When Rh3InPbSe2 in R-3m is calculated with r2SCAN meta-GGA, the volume is 19.4 Å3/atom. When orthorhombic Sc7Zr3Si6 in Amm2 is calculated with r2SCAN meta-GGA, the net spin moment is 0.00 μB/atom. When monoclinic LuSbO4 in P2/c (temperature: 300) is calculated with Boltzmann equation in PET-MAD, on a structure that the potential relaxed and DFT didn't, the direction-averaged lattice thermal conductivity at 300 K from the phonon BTE with a machine-learning interatomic potential is 9.12 W/mK, the lattice contribution to the thermal conductivity at 300 K, maximum over all directions (Boltzmann transport, machine-learnt potential) is 10.91 W/mK, the smallest principal value of the MLIP-based BTE lattice thermal conductivity tensor at 300 K is 6.69 W/mK, the κL anisotropy (max/min) at 300 K from the phonon BTE with an ML potential is 1.63, the average lattice thermal conductivity without isotope scattering at 300 K from the Boltzmann transport equation with a machine-learned interatomic potential is 9.14 W/mK and the average phonon linewidth as a percentage of frequency at 300 K from a BTE calculation with a machine learning potential (MLP) is 1.3 %. When orthorhombic CsLuZnTe3 in Cmcm is calculated with r²SCAN+rVV10, the volume is 34.7 Å3/atom. In experiments on Cs2S2O5 (phase not stated), the formation enthalpy is -1521 kJ/mol (298 K). We ran r²SCAN+rVV10 on Cs2S2O5 in P21/m and found that its formation energy is -1.75 eV atom⁻¹. We ran r²SCAN+rVV10 on cubic Rb2AgBiBr6 in Fm-3m and found that its volume is 35.0 Å3/atom. When trigonal B2O3 in P3121 is calculated with r2SCAN meta-GGA, the calculated minimum direct energy gap is 8.43 eV. We ran HSE06 hybrid DFT on TlAcTe2 in R-3m and found that its calculated minimum direct energy gap is 2.26 eV. When rhombohedral Ta2BSe2 in R-3m is calculated with r²SCAN+D4, the formation energy is -0.92 eV atom⁻¹. When orthorhombic CsYCdSe3 in Cmcm (gap: HSE06, wavelength: 589, thickness: 500) is calculated with an independent-particle absorption spectrum with spin-orbit coupling (r²SCAN, with HSE06's shift), the calculated optical absorption edge minus bandgap (with SOC) is 0.10 eV, the index of refraction at λ = 589 nm with spin–orbit interaction is 2.42 and the birefringence Δn at 589 nm including spin-orbit coupling is 0.168. We ran r2SCAN meta-GGA on tetragonal WOBr3 in P42nm and found that its net spin moment is 0.00 μB/atom. When rhombohedral Bi2SCl in R-3m is calculated with r²SCAN+rVV10, the net spin moment is 0.00 μB/atom. When cubic CuBe3 in Fm-3m is calculated with r²SCAN+rVV10, the volume is 8.7 Å3/atom. We ran r2SCAN meta-GGA on rhombohedral MgCd2MoO6 in R3 and found that its density is 6.05 g/cm^3 and its cohesive energy of the solid is 4.61 eV atom⁻¹. When S2Br2 in Aea2 is calculated with r²SCAN+rVV10, the formation energy is -0.05 eV atom⁻¹. When HgGe6Si12N24 in P-6 is calculated with r2SCAN meta-GGA, the calculated minimum direct energy gap is 1.04 eV.